NaTlO (space group P63mc), +0.5% (0001) biaxial strain by PBEsol => lattice constant a 3.485 angstrom, c lattice constant 11.39 angstrom, theoretical density 6.747 g/cc, ⟨dNN⟩ 2.354 angstrom, shortest bond length from Tl to its first coordination sphere 2.458 angstrom, longest Tl bond length in the first coordination shell 2.458 angstrom